DFT results

compound  space group  method  result
Mn2Rh  Cmcm  r2SCAN  avg. Im ε_inter for λ from 800 to 2500 nm 30
CsIn2Br4  C2  r2SCAN+rVV10  E_f -1.16 eV/atom